Al3BaMg (space group I-4m2, tetragonal)
functional: r²SCAN
resistivity ρ at 300 K: 23.2 μΩ·cm